Computed values

amorphous Si3N4 with 4.3 NH2 and 4.3 NH per nm², carrying the product of RuCpEt(CO)2 → RuC9H10O2* (with new covalent bonds), reaction Ru(C5H5)Et(CO)2* + H2 → RuHEt(CO)2* + CpH, 1.16 nm² cell, gas at 10 Pa
functional: transition-state theory on optB88-vdW//r2SCAN+rVV10
remark: not checked against measurements; its edge-sharing tetrahedra may be unusually reactive; one patch of a glass that a learned potential made; the reference surface relaxed to a lower form; the slab has a lower form
log10(net TOF / s⁻¹) at 150 °C, without competing reactions: -16.6
log10(net TOF / s⁻¹) at 250 °C, without competing reactions: -12.8
log10(net TOF / s⁻¹) at 350 °C, without competing reactions: -10.2
log10(net TOF / s⁻¹) at 450 °C, without competing reactions: -8.3

W(110) (clean surface), reaction ZrCp(NMe2)3 → C11H22N3Zr* + H* (by C-H scission; ZrCp(NMe2)3 = (cyclopentadienyl)tris(dimethylamido)zirconium) at a full inhibitor layer of butanethiol (bound by BuSH → C4H9S* + ½ H2; 6.1 per nm²), 1.48 nm² supercell
functional: r2SCAN+rVV10
remark: not checked against measurements; from a constrained structure, not a true saddle
energy of the transition state with respect to the separated reactants: 6.78 eV
reaction barrier from the adsorbed state: 7.28 eV
change in transition-state energy on inhibition, inhibited minus uninhibited, most favourable site on each surface: 10.30 eV

Mo(110) (clean surface), reaction Ta(NtBu)(NMe2)3 → Ta(NtBu)(NMe2)2* + NMe2* (Ta(NtBu)(NMe2)3 = (tert-butylimido)tris(dimethylamido)tantalum) at a full inhibitor layer of (dimethylamino)trimethylsilane (bound by SiMe3(NMe2) → SiC5H14N* + ½ H2; 2.0 per nm²), less one molecule per cell,, surface cell area 1.54 nm², p = 10 Pa
functional: transition-state theory on r2SCAN+rVV10
remark: not checked against measurements; with estimated vibrations
Arrhenius activation energy of the reaction from the adsorbed state at 250 °C: 0.87 eV
log10 of the pre-exponential factor for the reaction from the adsorbed state in s⁻¹ at 250 °C: 13.1
log k (base 10, k in s⁻¹) for the surface reaction from the adsorbed state at 250 °C: 4.7
decadic logarithm of the reverse reaction rate constant, k in s⁻¹, at 250 °C: 7.0
lg(r_f / s⁻¹) per site, reverse reaction excluded, T = 250 °C: 4.0

a-HfO2 slab with 6.7 surface OH per nm², reaction O-H* + HfCp(NMe2)3 → O-Hf(C5H5)(NMe2)2* + HNMe2 (HfCp(NMe2)3 = (cyclopentadienyl)tris(dimethylamido)hafnium) at a full inhibitor layer of benzotriazole (bound by benzotriazole + OH* → C6H4N3* + H2O; 4.2 per nm²), 1.19 nm² supercell
functional: HSE06-D3(BJ)//r2SCAN+rVV10
remark: not checked against measurements; a surface atom is drawn up, over an unknown barrier; from a constrained structure, not a true saddle; one patch of a glass that a learned potential made
energy of the transition state with respect to the separated reactants: 3.79 eV
reaction barrier from the adsorbed state: 4.75 eV
change in transition-state energy on inhibition, inhibited minus uninhibited, most favourable site on each surface: 5.54 eV

Cu(111) (clean surface), reaction Ru(PhEt)(Et-chd) → Ru(PhEt)* + Et-chd* (Ru(PhEt)(Et-chd) = (1-ethyl-1,4-cyclohexadiene)(ethylbenzene)ruthenium) at a full inhibitor layer of aniline (bound by aniline → C6H6N* + ½ H2; 5.4 per nm²), surface cell area 1.48 nm², p = 10 Pa
functional: transition-state theory on rev-vdW-DF2//r2SCAN+rVV10
remark: not checked against measurements; a surface atom is drawn up, over an unknown barrier; from a constrained structure, not a true saddle; with estimated vibrations
Arrhenius activation energy of the reaction from the adsorbed state at 250 °C: 3.67 eV
log k (base 10, k in s⁻¹) for the surface reaction from the adsorbed state at 250 °C: -19.5
base-10 logarithm of the reactive sticking coefficient, 250 °C: -33.6

H-covered Ru(0001) (1 ML, fcc sites), tricarbonyl(trimethylenemethane)ruthenium adsorbed, 1.01 nm² supercell
functional: transition-state theory on optB88-vdW//r2SCAN+rVV10
remark: not checked against measurements; another reaction may be faster
activation energy of non-dissociative desorption at 250 °C (Arrhenius): 0.46 eV
log10(k_des/s⁻¹) for molecular desorption at 150 °C: 11.3
log10(k_des/s⁻¹) for molecular desorption at 250 °C: 12.3
log10(k_des/s⁻¹) for molecular desorption at 350 °C: 13.0

a-SiO2 slab with 4.1 surface OH per nm², reaction O-H* + Ru(EtCp)2 → O-Ru(EtCp)* + EtCpH (Ru(EtCp)2 = bis(ethylcyclopentadienyl)ruthenium) at a full inhibitor layer of pivalic acid (bound by tBuCOOH + OH* → C5H9O2* + H2O; 2.8 per nm²), less one molecule per cell,, surface cell area 1.45 nm², p = 10 Pa
functional: transition-state theory on rev-vdW-DF2//r2SCAN+rVV10
remark: not checked against measurements; one patch of a glass that a learned potential made; the separated products may be too high; the slab has a lower form; with estimated vibrations
log10 k in s⁻¹ for the product desorption step at 250 °C: 9.1

Si(100)-(2×1), with one H on each dimer atom, carrying the product of Mo(cht)(CO)3 → Mo(cht)(CO)2* + CO, reaction Mo(cht)(CO)2* + H2 → MoH(CO)2(cht·H)* (and then MoC9H10O2 leaves to the gas), surface cell area 1.18 nm², p = 10 Pa
functional: transition-state theory on HSE06-D3(BJ)//r2SCAN+rVV10
remark: not checked against measurements; with estimated vibrations
Arrhenius activation energy of the reaction from the adsorbed state at 250 °C: 1.26 eV
log k (base 10, k in s⁻¹) for the surface reaction from the adsorbed state at 250 °C: -1.1
decadic logarithm of the reverse reaction rate constant, k in s⁻¹, at 250 °C: 8.3
base-10 logarithm of the reactive sticking coefficient, 250 °C: -13.5

wurtzite CoO(0001) with 5.7 bridging OH per nm² (a model of cobalt's native oxide), reaction HfCp2Me2 → Hf(C5H5)2Me* + Me* (HfCp2Me2 = bis(cyclopentadienyl)dimethylhafnium), 1.40 nm² cell
functional: rev-vdW-DF2//r2SCAN+rVV10
remark: r2SCAN+rVV10 missed its lab check on barriers; a lower path may exist; this method nearly closes the oxide's gap
reaction barrier from the adsorbed state: 0.27 eV
energy of the transition state with respect to the separated reactants: -0.36 eV

a-Ta2O5 slab with 4.7 surface OH per nm², reaction C2H5O* + H2 → EtOH + H* at a full inhibitor layer of ethanol (bound by EtOH + OH* → C2H5O* + H2O; 4.7 per nm²), surface cell area 1.27 nm², p = 10 Pa
functional: transition-state theory on r2SCAN+rVV10
remark: this method missed its lab check on layers' densities and losses; one patch of a glass that a learned potential made; the slab has a lower form; with estimated vibrations
Arrhenius activation energy for product desorption into the gas phase at 250 °C: 0.74 eV
log10 of the product desorption prefactor in s⁻¹ (250 °C): 17.8
log10 k in s⁻¹ for the product desorption step at 250 °C: 10.7

bare TiN(100) surface, reaction CCTBA → Co2(CO)6* + C6H10* (CCTBA = dicobalt hexacarbonyl tert-butylacetylene) at a full inhibitor layer of aniline (bound by aniline → C6H6N* + ½ H2; 4.5 per nm²), 1.78 nm² supercell
functional: rev-vdW-DF2//r2SCAN+rVV10
remark: not checked against measurements; a surface atom is drawn up, over an unknown barrier; from a constrained structure, not a true saddle; its electronic state is in doubt; the inhibitors move aside, over an unknown barrier
energy of the transition state with respect to the separated reactants: 5.11 eV
reaction barrier from the adsorbed state: 5.65 eV

hydroxylated rutile SnO2 (110) slab with 4.7 terminal OH/nm² and 4.7 bridging OH/nm², reaction O-H* + MoF6 → O-MoF5* + HF, 1.29 nm² supercell
functional: r2SCAN+rVV10
remark: not checked against measurements; sensitive to the slab's thickness
ΔE_rxn (separated reactants → separated products, surface annealed): -0.35 eV

amorphous MoO3 with 4.1 OH per nm² (a model of molybdenum's native oxide), carrying the product of O-H* + Mo(NMe2)4 → O-Mo(NMe2)3* + HNMe2, reaction Mo(NMe2)3* + H2 → MoH(NMe2)2* + HNMe2, 1.46 nm² supercell
functional: HSE06-D3(BJ)//r2SCAN+rVV10
remark: not checked against measurements; a spin crossing wasn't calculated; includes a rearrangement of the surface; its electronic state is in doubt; one patch of a glass that a learned potential made; the precursor's own reaction is doubtful
reaction barrier from the adsorbed state: 0.98 eV

clean distorted cubic-phase TaN(100), reaction MoO2Cl2 → MoO2Cl* + Cl* at a full inhibitor layer of bis(dimethylamino)dimethylsilane (bound by SiMe2(NMe2)2 → SiC4H12N* + C2H6N*; 1.3 per nm²), less one molecule per cell,, 1.54 nm² supercell
functional: r2SCAN+rVV10
remark: the ideal slab's distortion is peculiar to this cell
transition-state Mo–Cl distance (reacting atoms): 3.80 Å
transition-state Mo–N distance (reacting atoms): 2.00 Å
transition-state Cl–Ta distance (reacting atoms): 2.56 Å

amorphous RuO2 film on Ru(0001) bearing 3.8 OH/nm² (model of the native oxide on Ru), reaction Ru(chd)(CO)3 → Ru(chd)(CO)2* + CO* (Ru(chd)(CO)3 = tricarbonyl(1,3-cyclohexadiene)ruthenium), surface cell area 1.57 nm², p = 10 Pa
functional: transition-state theory on optB88-vdW//r2SCAN+rVV10
remark: r2SCAN+rVV10 missed its lab check on sticking probabilities; a lower, reacted state exists; its electronic state is in doubt; one patch of a glass that a learned potential made; with estimated vibrations
log k (base 10, k in s⁻¹) for the surface reaction from the adsorbed state at 250 °C: 3.1

a-InGaZnO4 slab with 6.9 surface OH per nm², reaction O-H* + Hf(MeCp)2Me(OMe) → O-Hf(MeCp)2Me* + MeOH (Hf(MeCp)2Me(OMe) = methoxo(methyl)bis(methylcyclopentadienyl)hafnium), 1.16 nm² supercell
functional: ωB97M-V//r2SCAN+rVV10
remark: r2SCAN+rVV10 missed its lab check on barriers; one patch of a glass that a learned potential made; the slab has a lower form
reaction barrier from the adsorbed state: 0.66 eV
energy of the transition state with respect to the separated reactants: -1.03 eV